DFT results

Within DFT-r2SCAN, a (100) slab of monoclinic Tl6Ti5Nb7O30 (Cm) (slab: large) is found to have an adsorption energy of CO calculated with the r²SCAN functional of -0.12 eV.
Within DFT-r2SCAN, rhombohedral Ni4Ga2Ge5 (R-3m) (slab: large) is found to have an adsorption energy of CO calculated with the r²SCAN functional of -1.14 eV and a difference in adsorption energy (H minus CO) at the r2SCAN level of 0.87 eV.